* non-crystalline In-Zn oxide of metal composition In:Zn = 5:1, O atom (bonded to 3 In and 1 Zn; 3.91 Å from the defect) at an O vacancy holding one H (charge +1; as H on metal; the missing O was bonded to 4 In; nearest metals In at 2.0 Å, In at 2.4 Å, In at 2.4 Å, In at 2.9 Å and In at 3.4 Å): DFT (r2SCAN) (remark: such values missed their lab check; a learned potential made the glass) quadrupole coupling C_Q of ¹⁷O 2.39 MHz, field-gradient asymmetry η 0.47
* non-crystalline Ga-Zn oxide of metal composition Ga:Zn = 5:1, O atom (bonded to 3 Ga and 1 Zn; 2.73 Å from the defect) at interstitial H (charge -1; as H on metal; nearest metals Ga at 1.7 Å, Ga at 1.9 Å, Ga at 2.7 Å, Ga at 3.3 Å and Ga at 3.4 Å): LAK on r2SCAN geometries (remark: such values missed their lab check; a learned potential made the glass; usually not the lowest form at this charge) quadrupole coupling C_Q of ¹⁷O 3.31 MHz
* Ga2O3 (amorphous), O atom (bonded to 3 Ga; 2.72 Å from the defect) at an O vacancy with one H 2.3 Å away (charge -1; as H on metal; the missing O was bonded to 3 Ga; the metals nearest to the vacant site are Ga at 1.0 Å, Ga at 1.7 Å, Ga at 3.0 Å, Ga at 3.5 Å and Ga at 3.6 Å): DFT (r2SCAN) (remark: such values missed their lab check; a learned potential made the glass; metals trap two of the electrons; includes a lasting rearrangement of the glass) quadrupole coupling C_Q of ¹⁷O 5.83 MHz, field-gradient asymmetry η 0.43
* amorphous In-Ga-Zn oxide (In:Ga:Zn = 2:1:3), O atom (bonded to 1 In and 3 Zn; 2.31 Å from the defect) at an O vacancy holding two H (charge +2; as one H on metal and a hydroxyl; the missing O was bonded to 3 In and 1 Zn; nearest metals In at 2.0 Å, Zn at 2.3 Å, In at 2.4 Å, In at 2.8 Å and Zn at 2.8 Å): DFT (r2SCAN) (remark: such values missed their lab check; a learned potential made the glass) quadrupole coupling C_Q of ¹⁷O 1.99 MHz, field-gradient asymmetry η 0.48
* non-crystalline Ga-Zn oxide of metal composition Ga:Zn = 1:5, O atom (bonded to 4 Zn at 1.89 to 2.18 Å), defect-free quenched configuration #4: LAK on r2SCAN geometries (remark: such values missed their lab check; a learned potential made the glass) quadrupole coupling C_Q of ¹⁷O 2.25 MHz
* amorphous phase of In-Ga-Zn-O with 1:1:2 cation stoichiometry, O atom (bonded to 1 Ga and 2 Zn; 3.90 Å from the defect) at interstitial H (charge -1; as a hydroxyl; nearest metals Zn at 2.4 Å, Zn at 2.5 Å, Zn at 2.5 Å, Ga at 2.5 Å and Zn at 2.9 Å): LAK on r2SCAN geometries (remark: such values missed their lab check; a learned potential made the glass; it may ionize in a larger cell; metals trap two of the electrons, and in HSE06 such forms are almost never as stable as charge +1) quadrupole coupling C_Q of ¹⁷O 3.80 MHz
* non-crystalline In-Zn oxide of metal composition In:Zn = 1:1, O atom (bonded to 4 Zn; 3.24 Å from the defect) at an O vacancy holding one H (charge +1; as H on metal; the missing O was bonded to 1 In and 3 Zn; nearest metals In at 1.8 Å, Zn at 2.1 Å, Zn at 2.3 Å, Zn at 3.1 Å and Zn at 3.3 Å): HSE06 on r2SCAN geometries (remark: such values missed their lab check; a learned potential made the glass; includes a lasting rearrangement of the glass) quadrupole coupling C_Q of ¹⁷O 2.17 MHz
* amorphous phase of In-Ga-Zn-O with 1:3:2 cation stoichiometry, O atom (bonded to 2 Ga and 1 Zn; 2.61 Å from the defect) at interstitial H (charge -1; as H on metal; nearest metals Ga at 1.8 Å, In at 2.1 Å, Ga at 2.5 Å, Zn at 2.6 Å and Ga at 2.6 Å): LAK on r2SCAN geometries (remark: such values missed their lab check; a learned potential made the glass; usually not the lowest form at this charge) quadrupole coupling C_Q of ¹⁷O 5.47 MHz
* non-crystalline Ga-Zn oxide of metal composition Ga:Zn = 2:1, O atom (bonded to 3 Ga; 2.91 Å from the defect) at an O vacancy (charge +2; the missing O was bonded to 2 Ga and 1 Zn; nearest metals Zn at 1.7 Å, Ga at 2.2 Å, Ga at 2.6 Å, Ga at 3.1 Å and Zn at 3.1 Å): DFT (r2SCAN) (remark: such values missed their lab check; a learned potential made the glass; includes a lasting rearrangement of the glass; the sign means little, as η is near 1) quadrupole coupling C_Q of ¹⁷O 5.46 MHz, field-gradient asymmetry η 0.93
* amorphous phase of In-Ga-Zn-O with 1:2:1 cation stoichiometry, O atom (bonded to 1 In and 2 Ga; 3.17 Å from the defect) at interstitial H (charge -1; as a hydroxyl; nearest metals In at 2.6 Å, In at 2.6 Å, Ga at 2.7 Å, Ga at 2.8 Å and Ga at 3.0 Å): DFT (r2SCAN) (remark: such values missed their lab check; a learned potential made the glass; metals trap two of the electrons, and in HSE06 such forms are almost never as stable as charge +1; includes a lasting rearrangement of the glass) quadrupole coupling C_Q of ¹⁷O 5.79 MHz, field-gradient asymmetry η 0.48
* non-crystalline In-Ga oxide of metal composition In:Ga = 2:1, O atom (bonded to 3 In; 2.85 Å from the defect) at an O vacancy (charge 0; the missing O was bonded to 2 In and 2 Ga; nearest metals In at 1.8 Å, Ga at 1.8 Å, In at 2.1 Å, Ga at 2.3 Å and Ga at 3.7 Å): HSE06 on r2SCAN geometries (remark: such values missed their lab check; a learned potential made the glass) quadrupole coupling C_Q of ¹⁷O 5.24 MHz
* amorphous phase of In-Ga-Zn-O with 2:1:2 cation stoichiometry, O atom (bonded to 1 In and 3 Zn; 2.96 Å from the defect) at two interstitial H from a split H2 (charge 0; as one H on metal and a hydroxyl; the metals nearest to either H are Zn at 1.6 Å, In at 2.7 Å, In at 2.8 Å, Zn at 2.8 Å and In at 3.1 Å): LAK on r2SCAN geometries (remark: such values missed their lab check; a learned potential made the glass; the sign means little, as η is near 1) quadrupole coupling C_Q of ¹⁷O -3.15 MHz
* amorphous phase of In-Ga-Zn-O with 2:1:1 cation stoichiometry, O atom (bonded to 1 Ga and 3 Zn; 3.23 Å from the defect) at interstitial H (charge +1; as a hydroxyl; nearest metals Ga at 2.4 Å, Ga at 2.6 Å, Ga at 2.8 Å, In at 3.1 Å and Zn at 3.1 Å): HSE06 on r2SCAN geometries (remark: such values missed their lab check; a learned potential made the glass) quadrupole coupling C_Q of ¹⁷O 2.62 MHz
* amorphous phase of In-Ga-Zn-O with 3:2:1 cation stoichiometry, O atom (bonded to 3 Ga and 1 Zn at 1.89 to 2.35 Å), defect-free quenched configuration #4: LAK on r2SCAN geometries (remark: such values missed their lab check; a learned potential made the glass) quadrupole coupling C_Q of ¹⁷O 4.08 MHz
* amorphous phase of In-Ga-Zn-O with 1:1:4 cation stoichiometry, O atom (bonded to 1 In and 3 Zn; 2.86 Å from the defect) at an O vacancy holding one H (charge +1; as H on metal; the missing O was bonded to 1 In and 3 Zn; nearest metals Zn at 1.8 Å, Zn at 1.8 Å, Zn at 2.0 Å, In at 2.4 Å and Ga at 3.6 Å): LAK on r2SCAN geometries (remark: such values missed their lab check; a learned potential made the glass) quadrupole coupling C_Q of ¹⁷O -1.88 MHz
* In2O3 (amorphous), O atom (of a hydroxyl; neighbours In at 2.22 Å (which has 5 O), In at 2.30 Å (6 O), In at 2.38 Å (6 O); H at 0.980 Å; 0.98 Å from the defect) at interstitial H (charge +1; as a hydroxyl; nearest metals In at 2.4 Å, In at 2.6 Å, In at 2.7 Å, In at 2.9 Å and In at 3.0 Å): LAK on r2SCAN geometries (remark: such values missed their lab check; a learned potential made the glass) quadrupole coupling C_Q of ¹⁷O -5.12 MHz, field-gradient asymmetry η 0.14